DFT results

According to PBE, rhombohedral Hf2Ti2C3N (space group R3m) has an average DOS within approximately ±0.4 eV of the Fermi level of 0.194 states/eV per atom.